First-principles data

When Cu2CdGeTe4 (I-42m) (temperature: 300) is calculated with DFT-r2SCAN, the lattice thermal conductivity κ_L in the c direction at room temperature from the phonon BTE with the r2SCAN functional is 4.60 W/m-K. When a (111)-oriented surface of ε-oxovanadium(V) phosphate (Cc, no. 9) is calculated with DFT-r2SCAN (remark: may be polar), the surface energy is 0.7 J/m^2. When a (001)-oriented surface of Ca3RhC4 (C2/m, no. 12) is calculated with PET-MAD, on structures that it relaxed and DFT didn't (remark: on (001), with the saddle 1.06 eV below the gas), the activation energy for dissociative chemisorption of H2O(g) (ML potential energies and geometries) is 0.00 eV. We ran Boltzmann equation in r2SCAN+U on Ni34Mn3O40 (I4/mmm) (remark: without scattering by spins) and found that its average lattice thermal conductivity at room temperature (r2SCAN+U) is 16.46 W/m-K. When a (110)-oriented surface of PbSnO4 (I-4, no. 82) is calculated with DFT-r2SCAN (remark: perhaps lowered by a distortion), the surface energy is 0.3 J/m^2. We ran r2SCAN with independent particles and G0W0's gap on brookite titanium(IV) oxide (gap: G0W0, wavelength: 589, thickness: 500) and found that its spread of the absorption onset energy E_onset between polarisations is 0.31 eV, its α(589 nm) is 0.00 per μm, its maximum theoretical power conversion efficiency (PCE) of a solar absorber layer 500 nm thick is 0.0 %, its high-frequency dielectric constant ε_∞ in the independent-particle approximation is 5.53 and its Abbe value is 19.9. In experiments on TiO2 (rutile, P42/mnm), the electronic permittivity is 7. We ran DFT-r2SCAN on NdNiRuGe2 (P4/nmm, no. 129) (remark: 4f moments left out) and found that its magnetization M is 0.0 μB/atom. We ran DFT-r2SCAN on Th3In2C (Cmmm, no. 65) and found that its modulus of rigidity is 41 GPa and its Young's modulus is 104 GPa.